Calculated properties

* Br8Fe2MgRb [P1]: r2SCAN+U+rVV10 hole effective mass m_h* at 9° from [100] 5.1 m_0, hole effective mass at 9° from the normal to the ac plane 5.3 m_0, effective mass of holes along c* 47 m_0
* C18H30Br2N6O8 [P-1]: r2SCAN+rVV10 hole effective mass m_h* at 10° from [100] 22 m_0
* strontium triarsenide [C2/m]: r2SCAN+rVV10 hole effective mass along the b axis 0.19 m_0, m_h* (3° from c*) 1.0 m_0, hole effective mass m_h* at 3° from [100] 6.6 m_0
* AgMo2O8Sc [P-3m1]: DFT-r2SCAN effective hole mass along the crystallographic c axis 22 m_0
* BrF8Na2 [C2/m]: DFT-r2SCAN hole mass 22° off [101] 12 m_0, hole effective mass along the b axis 22 m_0
* IrLiNiO4 [Imma]: r2SCAN+U hole effective mass along the b axis 0.94 m_0, effective hole mass along the crystallographic c axis 2.1 m_0, hole effective mass along [100] 2.6 m_0
* C16H30Al2N2O2 [P-1]: r2SCAN+rVV10 hole mass 16° off the c-axis 3.0 m_0, hole mass 34° off [1−10] 5.5 m_0, hole mass 13° off [110] 12 m_0
* GeSn2Te3 [P-3m1]: r2SCAN+rVV10 in-plane (ab) hole effective mass 0.018 m_0, effective hole mass along the crystallographic c axis 0.063 m_0
* CrCsF6H2 [C2/c]: r2SCAN+U+rVV10 effective hole mass along the crystallographic c axis 5.5 m_0
* BeF5Ga [C2/c]: DFT-r2SCAN hole effective mass at 6° from the normal to the bc plane 3.8 m_0, hole effective mass along the b axis 6.2 m_0, hole mass 6° off the c-axis 15 m_0
* GaSF [P3m1]: r2SCAN+rVV10 in-plane (ab) hole effective mass 2.1 m_0, effective hole mass along the crystallographic c axis 1.7 m_0
* Rb2AgNp3O12 [R-3m]: DFT-r2SCAN in-plane (ab) hole effective mass 8.8 m_0, effective hole mass along the crystallographic c axis 11 m_0
* Y3BiSe6 [P21/m]: r2SCAN+rVV10 hole mass 7° off the c-axis 0.60 m_0, hole effective mass along the b axis 1.4 m_0, hole effective mass at 7° from the normal to the bc plane 5.0 m_0
* K2LiMnO4 [C2/m]: r2SCAN+U hole effective mass along the b axis 3.6 m_0, hole mass 20° off [101] 5.0 m_0, hole mass 21° off the c-axis 12 m_0
* C12H9BrN2 [P-1]: r2SCAN+rVV10 hole mass 14° off [1−11] 7.6 m_0, hole effective mass at 5° from the b axis 16 m_0, hole effective mass at 18° from the normal to the bc plane 30 m_0
* Ca5Cu2N4 [P4/ncc]: DFT-r2SCAN in-plane (ab) hole effective mass 14 m_0, effective hole mass along the crystallographic c axis 3.5 m_0